Computed values

tetragonal Cs2CaCl2I2 (I4/mmm)
functional: HSE06
formation energy: -2.13 eV/atom

monoclinic tribarium tungstate (Ba3WO6) (C2/m)
functional: HSE06
formation energy: -2.70 eV/atom